At the rev-vdW-DF2//r²SCAN+rVV10 level, the reaction [C2H5O]* + MoF6 → F* + [C2H5O]MoF5 at a full inhibitor layer of ethanol (bound by EtOH → C2H5O* + ½ H2; 6.7 per nm²) on clean (100)-oriented TiN surface (1.78 nm² periodic slab model) (remark: not checked against measurements; from a constrained structure, not a true saddle; the top may be a constrained point on the way into the layer) shows an ETS − E(separated reactants) of 0.19 eV.
At the r²SCAN+rVV10 level, the reaction O-H* + HfCp(OMe)3 → O-Hf(OMe)3* + CpH (HfCp(OMe)3 = (cyclopentadienyl)trimethoxohafnium) at a full inhibitor layer of butanethiol (bound by BuSH + OH* → C4H9S* + H2O; 3.3 per nm²), less one molecule per cell, on amorphous HfO2 film surface with an areal OH density of 6.7/nm² (1.19 nm² periodic slab model) (remark: not checked against measurements; one patch of a glass that a learned potential made) shows an ETS − E(separated reactants) of -0.17 eV, a surface reaction barrier starting from the adsorbed state of 1.39 eV, a shift of the transition-state energy by the inhibitor, inhibited less uninhibited surface, each at its best site of 1.49 eV, an energy of the adsorbed products relative to the separated reactants of -0.87 eV and an energy of the separated products relative to the separated reactants of -0.48 eV.
According to rev-vdW-DF2//r²SCAN+rVV10, the reaction HfI4 → HfI3* + I* at a full inhibitor layer of aniline (bound by aniline → C6H6N* + ½ H2; 2.7 per nm²) on clean W(110) (1.48 nm² periodic slab model) (remark: not checked against measurements; a higher saddle may lie on the way) has an ETS − E(separated reactants) of -0.60 eV, a surface reaction barrier starting from the adsorbed state of 0.15 eV and a shift of the transition-state energy by the inhibitor, inhibited less uninhibited surface, each at its best site of 4.10 eV.